[PBEsol] Zn3CdO2S2 (C2, #5), biaxially strained by +1% in the (001) plane (remark: doubtful): ε(0) = 11.3